Computed values

When Mo(CO)6 adsorbed on a full inhibitor layer of pivalic acid (bound by tBuCOOH + OH* → C5H9O2* + H2O; 2.8 per nm²) on amorphous SiO₂ surface with an OH density of 4.1 nm⁻² (1.45 nm² of surface per supercell) is calculated with rev-vdW-DF2//r2SCAN+rVV10 (remark: not checked against measurements; one patch of a glass that a learned potential made; the slab has a lower form), the molecular adsorption energy (negative if bound) is -0.48 eV.

When a single absorbed water molecule in amorphous InGaZnO₄ (as H2O or 2 OH) (at a site beside a void where it rests at charge 0 as two hydroxyls, with O bonded to Zn at 2.03 Å, Zn at 2.20 Å, In at 2.29 Å, and O bonded to In at 2.18 Å, In at 2.19 Å) is calculated with HSE06 (relaxed in HSE06) (remark: a learned potential made the glass; not checked against measurements, and a related check on crystals missed; one site in one model), the energy as two hydroxyls less that as the whole molecule is -0.37 eV.

When the Rh(CH₂CHCH₂)₂(CH₂CHCH)* → Rh(CH₂CHCH₂)₂* + CH₂CHCH* step on Si-terminated RhSi(011), MnP prototype, with b < a < c is calculated with RPBE//rev-vdW-DF2 (remark: the saddle has no imaginary mode on a rigid slab; the barrier may be too low, as DFT didn't follow the whole path), the activation barrier from the adsorbed reactant is 0.43 eV.

We ran r2SCAN+rVV10 on an F atom (bonded to Hf; one of 2 alike) of intact adsorbed HfF4 on Mo(110) with one threefold-site O atom per two top-layer Mo atoms (2×1 periodicity) (adsorption density 0.89 nm⁻²) and found that its bond length F-Hf is 1.89 Å and its height above the adsorbate-free surface's top heavy atom is 3.1 Å.